Calculated properties

Compound, Space group, Method, Hydrogen 1s occupation number per atom, Occupied H 1s band centre relative to the VBM [eV]
C₄H₁₀Sb, P1̄, r2SCAN+rVV10, 0.7, -6.14